Formula	Symmetry	System	Functional	Result
MgLa2Ir3Ge4	C222	-	DFT (r2SCAN)	density of states N(E) averaged over approximately E_F ± 0.4 eV 0.541 states/eV per atom
Ti5MoSi4	P4/m	-	vdW-DF-C09	density of states N(E) averaged over approximately E_F ± 0.4 eV 0.565 states/eV per atom
TiTaO4	P2/c	-	DFT (PBEsol)	density of states N(E) averaged over approximately E_F ± 0.4 eV 0.449 states/eV per atom; spin polarization near the Fermi level 56.49 %; largest local magnetic moment (spin contribution) 0.618 μ_B
Cu3BiSe4	Pmn21	Cd substituting for Cu (site 1 of 2), 1 in 12	SOGGA	density of states N(E) averaged over approximately E_F ± 0.4 eV 0.604 states/eV per atom
TiMoSe4	Cm	-	rVV10	density of states N(E) averaged over approximately E_F ± 0.4 eV 0.655 states/eV per atom
Sc4FeGa3	P4/mmm	-	vdW-DF2	density of states N(E) averaged over approximately E_F ± 0.4 eV 0.507 states/eV per atom
La2Pd3Zn4Al	P-4m2	neutral He interstitial, 30-atom simulation cell	BEEF-vdW	density of states N(E) averaged over approximately E_F ± 0.4 eV 0.529 states/eV per atom
Zn7Al	P-6m2	neutral Zn vacancy (site 2 of 3), 48-atom cell	r²SCAN+D3(BJ)-ATM	density of states N(E) averaged over approximately E_F ± 0.4 eV 0.199 states/eV per atom